MoW3S2Se6, sheet, +3% biaxial strain in its plane by PBE (remark: doubtful) -> ionization potential 5.1 eV